First-principles data

Formula & Symmetry & Case & Method & Result \\
\hline
SrSnBr$_4$ & P2/m, No. 10 & Sn-119 Mossbauer data & r²SCAN+rVV10 & δ$_{IS}$ (Sn, rel. to CaSnO$_3$ or SnO$_2$) 4.25 mm/s; QS(Sn) -0.21 mm/s; electric field gradient (EFG) V$_{zz}$ at tin nuclei 2.54 ×10²¹ V/m²; Sn quadrupolar asymmetry parameter η$_Q$ 0.04 \\
LaRh2Cu2B & Cmm2 & - & r2SCAN meta-GGA & small-sphere absorption in water over the 400–700 nm range 16 μm²/μm³; small-sphere absorption in water over the 700–1350 nm range 5.3 μm²/μm³ \\
Rh$_2$ZrSb & P6$_3$/mmc, No. 194 & - & r2SCAN meta-GGA & N(E$_F$) with SOC 0.54 per eV per atom \\
Ti$_2$VAl$_3$ & Cmmm, No. 65 & - & r2SCAN meta-GGA & volume scaling exponent of the magnetic moment 2.82; bulk modulus of elasticity 113 GPa \\
MgTiRuIr & F$\bar{4}$3m, No. 216 & Ru-99 Mossbauer data & r2SCAN meta-GGA & Ru isomer shift δ (vs. Ru metal) -0.26 mm/s; quadrupole coupling eQV_zz at the Ru site 0.00 mm/s \\
BaOs$_2$O$_8$ & C2/m, No. 12 & - & r²SCAN+rVV10 shifted to the HSE06 gap & computed absorption edge offset above E$_g$ 0.15 eV; direct absorption onset at α = 10 μm⁻¹ 2.40 eV; α$_{dir}$(589 nm) 3.5 per μm; photovoltaic efficiency limit of a 0.5 μm film from direct optical transitions 21.9 % \\
RbNp(PO4)2 & C2/m & - & r2SCAN meta-GGA & magnitude of the Np spin magnetic moment with spin-orbit coupling 1.68 μ_B; spin contribution to the total magnetic moment with SOC 1.88 μB per formula unit \\
NiHfON & P21/m & - & r2SCAN meta-GGA & abs(C$_Q$) for Hf 685 MHz; Hf NQR frequency ν$_{NQR}$ (highest line) 144 MHz; electric field gradient (EFG) V$_{zz}$ at oxygen nuclei 4.72 ×10²¹ V/m²; O quadrupolar asymmetry parameter η$_Q$ 0.21; abs(C$_Q$) for O 2.92 MHz; O NQR frequency ν$_{NQR}$ (highest line) 0.869 MHz \\
C10H14MnO12 & C2/c & - & r²SCAN+U+rVV10 & magnetization M 0.14 Bohr magnetons per atom \\
La3Si2O8F & C2/c & - & r2SCAN meta-GGA & energy separation between the two highest valence bands 0.00 eV \\
Ca$_3$CuGe$_2$ & Pnma, No. 62 & - & r2SCAN meta-GGA & atomic volume 24.7 Å³ per atom \\
CaIrGa & Imma, No. 74 & - & r2SCAN meta-GGA & interband contribution to ε$_2$ at 0.5 eV 62; interband contribution to ε$_2$ at 0.75 eV 42; interband contribution to ε$_2$ at 1 eV 24; interband contribution to ε$_2$ at 1.25 eV 15; interband contribution to ε$_2$ at 1.5 eV 14; interband contribution to ε$_2$ at 2 eV 12 \\
YAuIn$_5$ & P4/mmm, No. 123 & - & r2SCAN meta-GGA & computed band gap E$_g$ 0.00 eV \\
SrPdAsO$_6$ & P312, No. 149 & - & r2SCAN meta-GGA & atomic volume 13.2 Å³ per atom \\
RhPt$_5$B$_3$ & C2/m, No. 12 & - & r2SCAN meta-GGA & 4d-projected local density of states at the Fermi level per eV per rhodium atom 0.40; 5d-projected local density of states at the Fermi level per eV per platinum atom 0.19; 2p-projected local density of states at the Fermi level per eV per boron atom 0.12 \\
Na3Li3Fe2F12 & Ia-3d & - & r²SCAN+U shifted to the HSE06 gap & direct absorption onset at α = 10 μm⁻¹ 6.41 eV; α$_{dir}$(589 nm) 0.00 per μm; photovoltaic efficiency limit of a 0.5 μm film from direct optical transitions 0.0 % \\